Crystal, Symmetry, System, Functional, Remark, Result
cubic RuAl, Pm-3m, "(5 -1 1) face, unreconstructed, vicinal to Al-ended (100), lowest-energy edge termination in PBEsol at midway chemical potentials, whose least coordinated atom is Al with 6 neighbours, stoichiometric", RPBE on rescaled PBEsol geometries, not checked against measurements, E_vac − EF 3.70 eV
an isolated pair of neutral B and Xe atoms, -, "lowest electronic state found, the interaction energy over the bare nuclei's repulsion", scalar-relativistic r2SCAN, not checked against measurements, screening function Φ(R = 1.6 Å) 0.00265; screening function Φ(R = 1.8 Å) 0.00146; screening function Φ(R = 2 Å) 0.000774; screening function Φ(R = 2.2 Å) 0.000393; screening function Φ(R = 2.4 Å) 0.000180; screening function Φ(R = 2.6 Å) 6.41e-05
wurtzite AlN with Be on 4.17% of the cation sites and O on 4.17% of the anion sites, -, "stress-free, one quasi-random Al46Be2N46O2 cell, uniform polarization reversal through the layered hexagonal structure", r2SCAN+rVV10, this method missed its lab check; real films switch at far lower fields, "Ec,int from the path's maximum slope, forward direction 31.2 MV/cm; intrinsic Ec from the steepest slope of the path (backward) 31.5 MV/cm"
*SiCl3OH → *SiCl3 + *OH on the Si-terminated (112) facet of tetragonal-phase MoSi2, -, -, harmonic transition-state theory on rev-vdW-DF2, this method missed its lab check on barriers, "log10 k_fwd (s⁻¹) at 200 °C 3.4; log10 k_fwd (s⁻¹) at 300 °C 4.8; log10 k_fwd (s⁻¹) at 400 °C 5.9; log₁₀(k_−1/s⁻¹), reverse step, per site with θ = 1 for each reacting adsorbate, T = 300 °C -4.1; common logarithm of the reaction probability per molecule striking the surface from the gas at 300 °C -7.6"
amorphous SiO2 with a surface F coverage of 4.1 nm⁻², -, "etch step (*O)SiF3 + CH3F(g) → *OCH3 + SiF4(g) (CH3F breaking the last Si-O back bond; once the site has reacted with 1 HF), initial d(Si-F) = 1.56, 1.57, 1.57 Å and d(Si-O) = 1.61 Å at the reacting Si, 1.61 Å bond broken, cell area 1.45 nm²", r2SCAN+rVV10, "one patch of a glass that a learned potential made; one site of one small amorphous model; the surface is metastable, as it has a lower form", "dipole change Δμ per cell along the outward surface normal (TS minus starting surface) 0.17 e Å; change in perpendicular dipole moment per cell from the starting surface to the end of the step (positive towards the vacuum, any evolved gas removed) 0.14 e Å"
Sb on Sn's site beside a vacancy of S in free-standing monolayer 1T-SnS2, -, -, rev-vdW-DF2, not checked against measurements, "formation energy when neutral (from solid Sb, α-Sn and α-S) 2.00 eV"
N adatom on Ir(211) precovered with 11.0 F atoms per nm², -, 1.09 nm² of surface per periodic cell, rev-vdW-DF2, "this method missed its lab check on clean surfaces; the layer rearranges into a higher form than its reference, and a lower one may exist", ΔEf [NH3(g)/H2(g) reference] 1.64 eV; change in adsorption energy relative to the clean surface (positive = weaker binding) 1.44 eV
MoF6 adsorbed on bare NiAl(110), -, "coverage 1.08 per nm², intact", r2SCAN+rVV10, "partly dissociated, with a bond stretched by over 18%", shortest adsorbate–surface Mo–Ni distance 2.46 angstrom; shortest adsorbate–surface F–Al distance 1.78 angstrom; largest Δd(Mo-F) on adsorption 0.384 angstrom
amorphous InGaZnO4 with a low mass density of 4.75 g cm⁻³, -, "Zn atom (bonded to 4 O; 3.30 Å from the defect) at interstitial H (charge -1; as H on metal; nearest metals In at 1.9 Å, In at 1.9 Å, Ga at 3.2 Å, Ga at 3.2 Å and Zn at 3.3 Å)", r2SCAN meta-GGA, such values missed their lab check; a learned potential made the glass; usually not the lowest form at this charge; includes a lasting rearrangement of the glass, ⁶⁷Zn NQCC (C_Q) 19.2 MHz; ηQ 0.69
β-Si3N4(0001) with surface group densities of 6.0 nm⁻² (OH) and 6.0 nm⁻² (NH), -, "reaction O-H* + RuCp2 → O-Ru(C5H5)* + CpH (RuCp2 = bis(cyclopentadienyl)ruthenium), 1.50 nm² periodic slab, gas held at 10 Pa", transition-state theory on r2SCAN+rVV10, this method missed its lab check on sticking probabilities; the slab has a lower form, Arrhenius activation energy of the reaction from the adsorbed state at 250 °C 1.80 eV; log10 of the pre-exponential factor for the reaction from the adsorbed state in s⁻¹ at 250 °C 12.6; log10(k/s⁻¹) from the adsorbed state at 250 °C -4.7; log10 of the reverse rate constant in s⁻¹ at 250 °C 7.2; log10 of the reaction probability at 250 °C -18.9
"aminated monoclinic HfO2(001), with 3.8 bridging NH2 and 3.8 bridging OH per nm²", -, "inhibitor layer of aniline (bound by aniline + NH2* → C6H6N* + NH3), 1.06 nm² cell", optB88-vdW//r2SCAN+rVV10, r2SCAN+rVV10 missed its lab check on layers' densities and losses; the slab has a lower form, "saturation uptake per unit area, until sites run out or further molecules gain over 0.5 eV less than the first 3.8 molecules per nm²"
clean ruthenium (0001) surface, -, "H2O adsorbed on a full inhibitor layer of ethanethiol (bound by EtSH → C2H5S* + ½ H2; 6.3 per nm²), 1.57 nm² periodic slab, gas held at 10 Pa", transition-state theory on rev-vdW-DF2//r2SCAN+rVV10, r2SCAN+rVV10 missed its lab check on layers' densities and losses, "log10 of the equilibrium fractional coverage of the molecular (non-dissociated) precursor state at 250 °C, ignoring its reactions -11.6"
gaseous MnBr(CO)4, -, name: bromotetracarbonylmanganese, PBE0-D3(BJ)//ωB97X-D3(BJ), not checked against measurements, adiabatic ionization energy 7.90 eV; electron affinity (vertical) 2.14 eV; adiabatic electron affinity 2.49 eV; vertical electron detachment energy of the anion 2.73 eV
adsorbed RhF splitting into Rh* and F* on Si-terminated MnP-type RhSi(011) (cell axes ordered b < a < c), -, -, harmonic transition-state theory on rev-vdW-DF2, this method missed its lab check on barriers, "log₁₀(k_−1/s⁻¹), reverse step, per site with θ = 1 for each reacting adsorbate, T = 300 °C 3.2"
bare TiN(100) slab, -, "reaction [C3H7O]* + Ru(EtCp)2 → EtCp* + [C3H7O]Ru(EtCp) (Ru(EtCp)2 = bis(ethylcyclopentadienyl)ruthenium) at a full inhibitor layer of isopropanol (bound by iPrOH → C3H7O* + ½ H2; 5.0 per nm²), less one molecule per cell,, 1.78 nm² periodic slab, gas held at 10 Pa", transition-state theory on optB88-vdW//r2SCAN+rVV10, "not checked against measurements; from a constrained structure, not a true saddle; with estimated vibrations", log10(k/s⁻¹) from the adsorbed state at 250 °C -42.6
β-SiC, -, cobalt-for-silicon substitution, r2SCAN with HSE06 band edges, this method missed its lab check on levels, "zero-phonon line for hole capture in charge state 0 1.41 eV; lattice reorganization energy λ (h⁺ capture, initial q = 0) 0.29 eV; avg. phonon energy (h⁺ capture at q = 0) 79 meV; S (Huang–Rhys, lower bound) for h⁺ capture at q = 0 3.6; classical hole capture barrier from the configuration coordinate diagram (initial charge 0) 1.11 eV; luminescence band width at room temperature for capture of a hole by the defect with charge 0 0.37 eV"